First-principles data

[HISS] magnesium oxide (MgO), substitutional vanadium impurity at the magnesium site, total magnetization (μB): 1 for q = +2, 2 for q = +1 (remark: this method missed its lab check): ε(2+/+) − Ev = 2.00 eV, Ec − ε(2+/+) = 5.81 eV
[optB88-vdW//rev-vdW-DF2] reaction Al(N(CH3)2)2(dmap)* → Al(N(CH3)2)2* + dmap* on Al-terminated Ni2Al3(10-11), dmap: 1-dimethylamino-2-propoxide (remark: the same calculation in rev-vdW-DF2 missed its lab check; the barrier may be too low, as DFT didn't follow the whole path): barrier height from the adsorbed reactant to the transition state = 0.58 eV, transition-state energy relative to the gas-phase reactant = -2.59 eV
[rev-vdW-DF2 on r²SCAN+rVV10 geometries] one Si atom on free-standing graphene with a six-atom hole (one ring) whose 6 rim atoms are replaced by O (remark: r2SCAN+rVV10 missed the one such barrier measured; bonds of the sheet break open; partly strain, at r2SCAN+rVV10's lattice constant): energy of the penetration transition state with respect to the isolated atom = 0.13 eV, TS energy for passing through the layer relative to the pristine-layer adatom = 0.82 eV
[rev-vdW-DF2] HCO adsorbed on Ir(211) precovered with 1.6 hfac per nm², 1.82 nm² cell, hfac: hexafluoroacetylacetonate (remark: this method missed its lab check on clean surfaces): reaction energy to form it from the gases CH₄, H₂O and H₂ = 0.63 eV
[HSE06 at r²SCAN's lattice] HfO2 (Pca21), Mg on Hf's site next to N on O's site, charge +3, at a 3-fold site of O, C1 symmetry, local vibrational mode: the 3rd highest of 3 (remark: its lab check passed, but had no case like this): ω_harm = 888 cm-1
[B3LYP-D4/C-PCM] wet chemical oxidation of the In-P bond in InP (cluster model In(OH)₂(H₂O)-PH₂) by aqueous H₂O₂, with 2 extra water molecules treated explicitly, 1 mol L⁻¹ etchant, oxidation via a multistep mechanism (remark: this method missed its lab check; B3LYP-D4 and ωB97M-V disagree, so the saddle may be misplaced; the metal has fewer neighbors than in many solids, so may react far more easily than its film; the metal may hold too few waters; ωB97M-V's barriers on metals are below measured ones): Gibbs free energy at 25 °C of the upper point relative to the lower point (points taken from the ωB97M-V barrier) = 92.8 kJ/mol
[PBEsol (partly with r²SCAN force constants) + T-matrix and Boltzmann transport] β-Ga₂O₃, substitutional cadmium impurity at the gallium site, q = -1 defects on Ga(oct) sites at 1E20/cm³, excl. free-carrier scattering, directional avg. (remark: the same calculation in r2SCAN missed its lab check on dopants that give free carriers; the defect's scattering is probably a little low): phonon thermal conductivity at 300 K with defect-induced force-constant changes but no mass difference = 15.0 W/m-K
[HSE06 ΔSCF on r²SCAN geometries] a-InGaZnO (In:Ga:Zn = 4:1:1), O atom (of those within 4 Å) whose 1s level changes most at an O vacancy holding one H (charge +1) (remark: not checked against measurements; a learned potential made the glass; without the cell's charged background, about 0.2 eV higher per unit of positive charge; some sites include a lasting rearrangement of the glass): O 1s BE shift vs. the defect-free film's O mean (average of 21 sites) = 0.41 eV, O 1s core-level binding energy shift relative to the O average in the defect-free film (minimum over 21 sites) = -0.47 eV, maximum ΔEB(O 1s) over 21 sites, referenced to the mean for O in the defect-free film = 1.23 eV, average O 1s binding energy of the 4 sites bonded to 2 In and 1 Ga minus the average for O in the defect-free film = 0.37 eV, O 1s ⟨ΔEb⟩ over the 3 sites with bonds to 3 In (zero at the mean O binding energy of the film without defects) = 0.01 eV, average O 1s binding energy of the 3 sites bonded to 3 In and 1 Zn minus the average for O in the defect-free film = 0.45 eV
[B3LYP-D4/C-PCM] first intermediate in the aqueous cleavage of the Si-Si bond of SiH2(NH2)-SiH3 (a cluster model of silicon-rich nitride) by HF2⁻, 3 further explicit waters, etchant at 1 mol/L, associative path; at this point: adduct: distance between the central Si and the leaving Si = 2.354 Å, Si–F bond distance (new bond) = 1.777 Å, new bond–leaving group bond angle = 91 deg
[HSE06 hybrid DFT] aluminum nitride (AlN), substitutional calcium impurity at the aluminum site paired with a substitutional oxygen impurity at the nitrogen site, charge +1, spin 1/2, about C1 symmetry, nucleus: Al with 4 N at 1.86 to 1.91 Å, 1.91 Å from the atom with the most spin: aluminum-27 nuclear quadrupole coupling eQV_zz/h = 6.89 MHz, asymmetry parameter of the electric-field-gradient (EFG) tensor = 0.54, net spin within the atom's Voronoi cell = -0.004 electrons, integrated s spin density inside the atomic PAW sphere = -0.003 electrons, p-projected spin magnetization within the atom's PAW sphere = -0.006 electrons, d-projected spin magnetization within the atom's PAW sphere = 0.003 electrons
[RPBE//rev-vdW-DF2] the reaction SiH4* → SiH3* + H* on Si-terminated Mo3Si(110) precovered with 17.7 F per nm², 1.35 nm² cell (remark: the barrier may be too high, as the path starts above the reactants' lowest state; the surface itself rearranges; the layer rearranges into a higher form than its reference, and a lower one may exist; it binds differently on the clean surface): change in apparent activation energy relative to the clean surface, both measured from the gas phase = 3.71 eV
[harmonic transition-state theory on r²SCAN+rVV10//rev-vdW-DF2] reaction Al(CH3CH(CH2)CH3)2(Cp)* → Al(CH3CH(CH2)CH3)(Cp)* + CH3CH(CH2)CH3* on Al/Cu-terminated η2-CuAl(001) (axes b < c < a) (remark: the same calculation in rev-vdW-DF2 missed its lab check on barriers; an adsorbate's ring lies on the surface, and has nearly left its metal): base-10 logarithm of the forward reaction rate constant in s⁻¹ at 200 °C = 12.2, base-10 logarithm of the forward reaction rate constant in s⁻¹ at 300 °C = 12.5, base-10 logarithm of the forward reaction rate constant in s⁻¹ at 400 °C = 12.7
[rev-vdW-DF2//r²SCAN+rVV10] α-AlF₃(01-12) at the hexacoordinated surface site, reaction Al* + 3 F* + 2 HCOOH(g) → Al vacancy + AlF(HCOO)2(g) + 2 HF(g) at a top Al atom (originally bonded to 6 F), surface area of 1.92 nm² per cell (remark: r2SCAN+rVV10 missed its lab check on which materials etch): overall reaction energy per atom removed = 4.73 eV
[r2SCAN meta-GGA] a-InGaZnO (In:Ga:Zn = 1:1:4), Zn atom (bonded to 4 O; 3.97 Å from the defect) at an O vacancy (charge 0; the missing O was bonded to 1 In and 2 Zn; nearest metals Zn at 1.6 Å, Zn at 1.7 Å, In at 1.8 Å, Zn at 2.8 Å and In at 3.0 Å) (remark: such values missed their lab check; a learned potential made the glass; the sign means little, as η is near 1): C_Q(⁶⁷Zn) = -12.4 MHz, EFG tensor asymmetry = 0.95
[harmonic transition-state theory on RPBE//rev-vdW-DF2] the reaction Mo(CH2CHCH2)Cp(CO)2* → Mo(CH2CHCH)Cp(CO)2* + H* on Mo(110) precovered with 4.6 O per nm², 1.75 nm² cell (remark: any barrier to entering the layer is left out; may be too fast, as any rise to the separated fragments isn't counted): log10 of the reactive sticking probability at 300 °C, assuming no blocking by the layer = 0.0
[r2SCAN meta-GGA] amorphous InGaZnO4, O atom (bonded to 1 In, 1 Ga and 2 Zn; 2.63 Å from the defect) at an O vacancy with one H 3.5 Å away (charge -1; as H on metal; the missing O was bonded to 3 In and 1 Zn; the metals nearest to the vacant site are Zn at 1.5 Å, Zn at 1.7 Å, Zn at 1.8 Å, Zn at 2.4 Å and Zn at 3.2 Å) (remark: not checked against measurements; a learned potential made the glass; metals trap two of the electrons, and in HSE06 such forms are almost never as stable as charge +1; includes a lasting rearrangement of the glass; without the cell's charged background, about 0.2 eV higher per unit of positive charge; with the core hole its sign may differ): O 1s BE shift (initial state only) vs. mean O BE of the defect-free film = 0.37 eV, O 1s binding energy shift in the initial-state approximation, relative to the same atom without the defect = 0.16 eV
[r2SCAN meta-GGA] titanium silicide (TiSi₂) (Cmcm), freestanding [100]-oriented nanowire, 1.04 nm in diameter,, 21 atoms/cell, cell formula Ti₇Si₁₄: density of states at the Fermi level = 0.317 states/(eV atom)
[BEEF-vdW on rescaled rev-vdW-DF2 geometries] atomic F adsorbed on ferromagnetic Co(0001), fluorine in the energetically favored site, area density 2.1 nm⁻² (remark: the same calculation in rev-vdW-DF2 missed its lab check on pure metals): F adsorption energy relative to gas-phase HF − ½ H₂, negative when exothermic = -0.58 eV
[r²SCAN+rVV10] (101) surface of α-cristobalite SiO₂ with 4.9 Q³ silanols/nm², band of the rock of CH3 bonded to C (mixed with the Hf-N stretch of N bonded to two C and Hf; symmetric N-C stretch of CH2 bonded to C and N; the 5th highest in wavenumber of 7 such; one mode per cell) at the reacting site after the step O-H* + Hf(NEt2)4 → O-Hf(NEt2)3* + HNEt2, in-plane cell area of 1.6 nm² (remark: not checked against measurements; the product may have lower forms): surface-normal component of the infrared intensity per cell = 5.2 km/mol
[HSE06-D3(BJ)//r²SCAN+rVV10] otherwise clean Si(001)-(2×1), reaction Br* + H* → HBr(g) (recombinative desorption) at facing atoms of two dimer rows (Si-Br and Ge-H), in-plane supercell area of 2.36 nm² (remark: its k-points omit Γ, so the gap may be too wide): calculated HOMO–LUMO gap of the thin slab before reaction (including surface states) = 0.92 eV, energy of the slab's highest occupied state with respect to vacuum prior to reaction = -5.40 eV, lowest unoccupied orbital energy of the unreacted slab on the vacuum scale = -4.48 eV
[PBEsol ΔSCF on HSE06 geometries] SiO₂ on the {0001} faces of 4H-SiC, C atom (bonded to 1 H at 1.10 Å and 3 Si at 1.86 to 1.87 Å; bonded to the added H; 1.0 Å into the 4H-SiC from the interface at the Si face (0001) of 4H-SiC) at a Si vacancy with added 3 H (charge 0; spin moment 1 μB; 3.1 Å into the 4H-SiC from the interface at the Si face (0001) of 4H-SiC) in a stack (remark: atoms' shifts narrowly missed their lab check; one small model of the interface): initial-state part of ΔEB(C 1s) w.r.t. the mean EB of interior sites in 4H-SiC with the defect absent = -0.13 eV, final-state term of ΔBE(C 1s) vs. avg. BE inside defect-free 4H-SiC = 0.44 eV
[RPBE] Mg at the coincidence interface of Mo(110) with Si-terminated 3C-SiC(111), one solute atom per 0.84 nm², matched at 6:5 surface cells, rotated by 19.5°, SiC strained by 2.3% and 0.2% (remark: not checked against measurements; an idealized interface, with no sites tried inside the SiC): impurity segregation energy from substitutional solution in bulk molybdenum, energetically most favourable site (negative if bound) = -0.60 eV
[r2SCAN meta-GGA] cubic Y₂O₃ (Ia-3), substitutional hafnium impurity at the yttrium site paired with a substitutional nitrogen impurity at the oxygen site, charge 0, on the Y site with 6 O at 2.25 to 2.33 Å, atom: O with 1 Hf at 2.12 Å and 3 Y at 2.33 to 2.38 Å, 2.1 Å from the defect: O Bader charge q (ground state) = -1.44 e, shift in the QTAIM atomic charge of O from its value in the defect-free crystal = 0.03 e
[ωB97M-V//ωB97X-D3(BJ)] the gas-phase ligand exchange TiF4 + GeH4 → TiHF3 + GeH3F (remark: not checked against measurements): enthalpy change of the reaction at 298 K = 136.2 kJ/mol, reaction Gibbs energy ΔrG at 100 °C and 1 bar = 126.1 kJ/mol, reaction Gibbs energy ΔrG at 200 °C and 1 bar = 123.3 kJ/mol, reaction Gibbs energy ΔrG at 300 °C and 1 bar = 120.6 kJ/mol, reaction Gibbs energy ΔrG at 400 °C and 1 bar = 117.8 kJ/mol
[PBEsol on HSE06 geometries] baddeleyite (ZrO₂), substitutional hafnium impurity at the zirconium site paired with an oxygen self-interstitial, charge +1, spin 1/2, about C1 symmetry, nucleus: Zr with 8 O at 2.10 to 2.30 Å, 2.19 Å from the atom with the most spin (remark: this charge is never the stable one; the isotropic part lacks core polarization): axial hyperfine parameter b of ⁹¹Zr (defined by A∥ = a + 2b) = -0.21 MHz
[HSE06 hybrid DFT] dysprosium oxide (Dy₂O₃) (Ia-3), substitutional iron impurity at the dysprosium site, at the 8a Wyckoff position with 6 O nearest neighbours, average distance 2.28 Å (remark: this method missed its lab check): minimum stable charge state = -1 e
[r2SCAN meta-GGA] iridium oxide (IrO₂) (P4₂/mnm), yttrium diffusion via vacancies, on the Ir sublattice, in a pair with one Ir vacancy (remark: this method missed its lab check; a structure wasn't relaxed in its final electronic state): activation energy of diffusion at a fixed vacancy concentration = 4.27 eV
[PBEsol ΔSCF on r²SCAN+rVV10 geometries] 0.25 ML O(hcp)/Ru(0001)-(2×2), surface Ru atom (bonded to 9 Ru, and to F of the adsorbate; 1.2 Å below the adsorbate-free surface's top heavy atom; one of 4 alike) beside the adsorbed product of the step WF6 → WF5* + F*, surface coverage 0.99 nm⁻² (remark: its lab check passed, but had no case like this; the product may have lower forms): Ru 3d5/2 core-level binding energy (CLBE, Fermi-level reference, aligned to one measured peak) = 279.77 eV, binding energy offset of the ruthenium 3d5/2 photoemission peak from the substrate's own peak = -0.23 eV
[ωB97M-V/SMD//B3LYP-D4] 1st intermediate of Si-Ge cleavage by aq. OH⁻ (Si(GeH₃)(OH)₂-GeH₃, cluster model for SiGe), 1 further explicit water, etchant at 1 mol/L, associative path; at this point: adduct: Wiberg bond index of the Si–Ge bond to the leaving group = 0.84, intrinsic atomic orbital (IAO) charge on the Si center = 1.35 e, IAO atomic charge on the departing Ge atom = 0.09 e
[r²SCAN on HSE06 geometries] gallium nitride (GaN), substitutional germanium impurity at the gallium site paired with a substitutional lithium impurity at the gallium site, charge +1, spin 1, about C1 symmetry, nucleus: N with 3 Ga at 1.95 to 1.96 Å and 1 Li at 2.22 Å, 3.54 Å from the atom with the most spin: ¹⁴N nuclear quadrupole coupling constant = 3.31 MHz, net spin within the atom's Voronoi cell = 0.650 electrons
[HISS] threefold-coordinated N with a dangling bond (bonded to two Al and one Ga) near SiO₂/Al₀.₂₅Ga₀.₇₅N interfaces on polar Al₀.₂₅Ga₀.₇₅N faces, 0.8 Å into the Al0.25Ga0.75N from interface 2, the N face, (000-1), of Al0.25Ga0.75N against SiO2, total charge 0, reaction: N-H → bare N + H on a nearby anion (remark: one path at one site in one model; the end is hardly a minimum; not checked against measurements): ETS − EFS = 0.07 eV, ΔE_rxn = 1.19 eV
[HSE06-D3(BJ)//r²SCAN+rVV10] β-Si3N4(0001) with 6.0 Cl and 6.0 NH per nm², etch step (*N)2(*NH)SiCl + HF(g) + H2O(g) → (*N)2(*NH)SiF + HCl(g) + H2O(g) (HF replacing Cl, with H2O as the proton's relay), 1.50 nm² cell (remark: not checked against measurements): coadsorption energy E_coads of both reactant molecules (negative = bound) = -0.63 eV, reaction energy from separated reactants to separated products = -0.46 eV, final-state energy relative to the separated reactants (products still adsorbed) = -1.13 eV, ΔE for desorbing both volatile reaction products = 0.68 eV